Calculated properties

At the HSEsol level, a pair made of In replacing Hf and Ta replacing Hf in monoclinic HfO2 (space group P21/c, No. 14) (ground-state configuration in each charge state) (remark: the supercell may bias an open shell's anisotropy; not checked against measurements) shows a sensitivity of the defect formation energy to biaxial tensile strain in the (001) plane, charge state +1, electron chemical potential at the VBM of 37 meV/% and a linear coefficient of E_f(ε) for uniaxial stress in the [100] direction, ε > 0 in tension, charge state +1, εF at the VBM of 23 meV/%.
At the DFT (r2SCAN) level, the Rh interstitial in α-Al2O3 (space group R-3c, No. 167) (ground-state configuration in each charge state) (remark: the supercell may bias an open shell's anisotropy; not checked against measurements) shows a sensitivity of the defect formation energy to biaxial tensile strain in the (001) plane, charge state +2, electron chemical potential at the VBM of -164 meV/%, a dE_f/dε for uniaxial stress ∥ [100] (ε > 0 in tension, q = +2, EF = E_VBM, min. over orientations) of -85 meV/% and a strain coefficient of the formation energy (tension positive) for uniaxial loading along [100] with free lateral relaxation, most positive over orientations, charge +2, Fermi level at EV of -43 meV/%.
At the DFT (r2SCAN) level, Zr on Y's site next to interstitial O in cubic Y2O3 (space group Ia-3) (in its lowest form at each charge) (remark: the supercell may bias an open shell's anisotropy; unreliable, as a carrier is only weakly bound; not checked against measurements) shows a min. slope of formation energy vs. (001) biaxial tensile strain across orientational variants of the defect, q = -2, EF = VBM of -48 meV/%, a maximum dE_f/dε over defect orientations for biaxial tensile strain in the (001) plane, q = -2, EF at the VBM of -37 meV/%, a dE_f/dε for uniaxial stress ∥ [110] (ε > 0 in tension, q = -2, EF = E_VBM, min. over orientations) of -44 meV/% and a strain coefficient of the formation energy (tension positive) for uniaxial loading along [110] with free lateral relaxation, most positive over orientations, charge -2, Fermi level at EV of 14 meV/%.
At the DFT (r2SCAN) level, a pair made of a Si-site vacancy and the H interstitial in alpha-quartz SiO2 (ground-state configuration in each charge state) (remark: the supercell may bias an open shell's anisotropy; depends on the cell's size; not checked against measurements) shows a rate of change of formation energy with (001) in-plane biaxial tensile strain at charge 0 of -96 meV/%, a strain derivative of the defect formation energy for uniaxial stress along [100] (tensile strain positive), charge state 0, minimum over defect orientations of -97 meV/% and a highest slope of formation energy vs. tensile strain among defect orientations, uniaxial stress along [100], charge 0 of 28 meV/%.
According to HSEsol, a pair made of Sr replacing La and the H interstitial in rhombohedral AlLaO3 (ground-state configuration in each charge state) (remark: rough, as the host's stress is far from linear; the supercell may bias an open shell's anisotropy; depends on the cell's size; not checked against measurements) has a sensitivity of the defect formation energy to biaxial tensile strain in the (001) plane, charge state +1, electron chemical potential at the VBM of -79 meV/%, a dE_f/dε for uniaxial stress ∥ [100] (ε > 0 in tension, q = +1, EF = E_VBM, min. over orientations) of -74 meV/% and a strain coefficient of the formation energy (tension positive) for uniaxial loading along [100] with free lateral relaxation, most positive over orientations, charge +1, Fermi level at EV of 75 meV/%.
According to DFT (r2SCAN), Co replacing Hf in hafnon (HfSiO4) (ground-state configuration in each charge state) (remark: the supercell may bias an open shell's anisotropy; a doubtful electronic state; not checked against measurements) has a rate of change of formation energy with (001) in-plane biaxial tensile strain at charge 0 of 136 meV/%, a strain derivative of the defect formation energy for uniaxial stress along [100] (tensile strain positive), charge state 0, minimum over defect orientations of 64 meV/% and a highest slope of formation energy vs. tensile strain among defect orientations, uniaxial stress along [100], charge 0 of 64 meV/%.
According to DD-r2SCAN, a pair made of Nb replacing Zr and the H interstitial in monoclinic ZrO2 (space group P21/c, No. 14) (ground-state configuration in each charge state) (remark: the supercell may bias an open shell's anisotropy; not checked against measurements) has a sensitivity of the defect formation energy to biaxial tensile strain in the (001) plane, charge state -1, electron chemical potential at the VBM of -90 meV/% and a linear coefficient of E_f(ε) for uniaxial stress in the [100] direction, ε > 0 in tension, charge state -1, εF at the VBM of -59 meV/%.
At the DD-r2SCAN level, a pair made of Li replacing Ga and Si replacing Ga in monoclinic Ga2O3 (ground-state configuration in each charge state) (remark: the supercell may bias an open shell's anisotropy; not checked against measurements) shows a rate of change of formation energy with (001) in-plane biaxial tensile strain at charge 0 of 6 meV/% and a formation energy change per unit tensile strain under [100] uniaxial stress, defect charge 0 of -23 meV/%.